Simulation summary

With r²SCAN, we obtain for a dilute solid solution of copper in Ta₃B₂ in P4/mbm (remark: it replaces B) a heat of solution ΔH_sol at the solubility limit of 1.03 eV and a misfit volume ΔV of 7.6 Å³ per solute atom.
Calculations on a dilute solid solution of gallium in B20 iron monosilicide with r²SCAN (remark: it replaces Si) yield a heat of solution ΔH_sol at the solubility limit of 0.58 eV and a misfit volume ΔV of 4.2 Å³ per solute atom.
With r²SCAN, we obtain for a dilute solid solution of manganese in Ru₉Zn₇Sb₈ in Fm3̄m (remark: it replaces Zn) a heat of solution ΔH_sol at the solubility limit of -0.15 eV, a misfit volume ΔV of 0.6 Å³ per solute atom and an impurity magnetic moment of 3.1 μ_B.
Calculations on a dilute solid solution of phosphorus in SnGe₇ in P4̄3m with r²SCAN (remark: it replaces Sn) yield a heat of solution ΔH_sol at the solubility limit of 0.37 eV and a misfit volume ΔV of -9.5 Å³ per solute atom.
With r²SCAN, we obtain for a dilute solid solution of silicon in L12 Mn₃Ge (remark: it replaces Ge) a heat of solution ΔH_sol at the solubility limit of 0.20 eV and a misfit volume ΔV of -4.4 Å³ per solute atom.
Calculations on a dilute solid solution of aluminum in CrB-type nickel monoboride with r²SCAN (remark: it replaces Ni) yield a heat of solution ΔH_sol at the solubility limit of 1.86 eV and a misfit volume ΔV of 4.0 Å³ per solute atom.
Calculations on a dilute solid solution of iridium in 4H-barium ruthenate in P6₃/mmc with r²SCAN (remark: it replaces Ru) yield a heat of solution ΔH_sol at the solubility limit of 0.18 eV, a misfit volume ΔV of 1.9 Å³ per solute atom and an impurity magnetic moment of 0.2 μ_B.
With r²SCAN, we obtain for a dilute solid solution of manganese in SrRh₂Ga₂ in Fddd (remark: it replaces Ga) a heat of solution ΔH_sol at the solubility limit of 1.00 eV, a misfit volume ΔV of 1.3 Å³ per solute atom and an impurity magnetic moment of 3.9 μ_B.
With r²SCAN, we obtain for a dilute solid solution of silicon in HfTi₃N₄ in Pm3̄m (remark: it replaces Hf) a heat of solution ΔH_sol at the solubility limit of 2.12 eV and a misfit volume ΔV of -9.7 Å³ per solute atom.
With r²SCAN, we obtain for a dilute solid solution of arsenic in A15 niobium-germanium (remark: it replaces Ge) a heat of solution ΔH_sol at the solubility limit of 0.11 eV and a misfit volume ΔV of -0.7 Å³ per solute atom.
Calculations on a dilute solid solution of phosphorus in δ-dinickel silicide with r²SCAN (remark: it replaces Si) yield a heat of solution ΔH_sol at the solubility limit of 0.42 eV and a misfit volume ΔV of 0.2 Å³ per solute atom.
Calculations on a dilute solid solution of aluminum in awaruite (FeNi₃) with r²SCAN (remark: it replaces Fe) yield a heat of solution ΔH_sol at the solubility limit of 0.07 eV and a misfit volume ΔV of 0.5 Å³ per solute atom.
With r²SCAN, we obtain for a dilute Sr-on-Mo substitution (SrMo) in molybdenum mononitride (MoN) in P6₃/mmc a heat of solution ΔH_sol at the solubility limit of 3.10 eV and a misfit volume ΔV of 10.5 Å³ per solute atom.
With r²SCAN, we obtain for a dilute solid solution of silicon in MnAuSb in F4̄3m (remark: it replaces Sb) a heat of solution ΔH_sol at the solubility limit of 0.25 eV and a misfit volume ΔV of -11.8 Å³ per solute atom.
With r²SCAN, we obtain for a dilute solid solution of tin in ThPtGa in P6̄2m (remark: it replaces Ga) a heat of solution ΔH_sol at the solubility limit of 0.38 eV and a misfit volume ΔV of 7.2 Å³ per solute atom.
With r²SCAN, we obtain for a dilute As solute in TiGeSi in C2/c (remark: it replaces Si) a heat of solution ΔH_sol at the solubility limit of 0.28 eV and a misfit volume ΔV of 2.3 Å³ per solute atom.